Computed values

Calculations on the (110) facet of Y$_{3}$Pd [Pnma] with r2SCAN yield a work function of 3.4 eV. Calculations on the (001) facet of thorium diphosphate [Pca2$_{1}$] with r2SCAN yield a surface energy of 0.8 J/m2. With r2SCAN, we obtain for the (10$\bar{1}$0) facet of LaOs [P6$_{3}$/mmc] (remark: on (10−10), C next to La, H to Os) an energy of CH4's fragments side by side in r2SCAN of -0.31 eV. With r2SCAN, we obtain for CoFeV$_{6}$N$_{8}$ [P3m1] (remark: the magnetic order is undecided) a largest atomic moment of 2.70 μB, a magnetisation of 0.27 T, a size of the spin polarisation at Fermi level of 8 % and a lead of parallel spins over the best other order of 0.0 meV per magnetic atom. With r2SCAN, we obtain for Zr$_{4}$Ge$_{3}$Si$_{5}$ [Amm2] an energy above competing phases of 8 meV/atom, a cohesive energy of 5.46 eV/atom and a states at Fermi level of 0.22 per eV per atom. Calculations on IrPt [R-3m] with r2SCAN yield a volume of 15 Å³/atom. Calculations on TiTa$_{3}$Re$_{4}$ [R$\bar{3}$m] with r2SCAN yield a shear modulus of 136 GPa and a Young's modulus of 352 GPa. Measurements on Al2O3 (corundum, R-3c) find a size of the birefringence of 0.008 (single crystal, visible). Measurements on Al2O3 (phase not stated) find a refractive index of 1.77 (at 589 nm). With HSE06, of the electrons alone, at long wavelengths, we obtain for bixbyite-type aluminum(III) oxide a refractive index of 1.734 and a birefringence of 0.000. Calculations on ScAsO4 [P21/c] with G0W0@r2SCAN yield a calculated band gap by G0W0 of 4.44 eV. Calculations on Y3IrO6 [R-3] with r2SCAN+rVV10 yield a calculated band gap of 2.2 eV. With r2SCAN, we obtain for Mo$_{6}$Os$_{7}$Ir$_{2}$N$_{3}$ [Pmm2] a bulk modulus of 374 GPa. Calculations on Hf$_{4}$PtC$_{3}$ [P6$_{3}$/mmc] with r2SCAN yield a volume of 14 Å³/atom. With r2SCAN, we obtain for NaGeNbO$_{5}$ [P2$_{1}$/c] (element: Na) a binding energy of the loosest Na atom of 5.56 eV, a voltage for the loosest Na atom of 5.56 V, a volume that the loosest Na atom takes up of -5.3 Å³, a change of the cell's net moment with one Na atom removed of 1 μB and a voltage at which the first Na leaves of 5.56 V. With r2SCAN, we obtain for Mg$_{4}$Ta$_{2}$O$_{9}$ [P1] a density of 5.98 g/cm³ and a cohesive energy of 6.28 eV/atom. With r2SCAN, we obtain for Zr$_{4}$NbC$_{5}$ [I4/m] a shear modulus of 187 GPa and a Young's modulus of 447 GPa. With r2SCAN+rVV10, we obtain for La$_{5}$Au$_{2}$Bi [I4/mcm] a magnetic moment of 0.1 μB/atom.